First-principles data

Zn4B2S6O25 [P-3] was studied in DFT (r2SCAN), where its modulus of rigidity equals 38.2 GPa, its modulus of elasticity equals 96.2 GPa, its Poisson's ratio ν equals 0.26, its crystallographic density Dx equals 3.49 g/cm³, its bulk modulus equals 66.2 GPa and its universal elastic anisotropy index equals 0.37.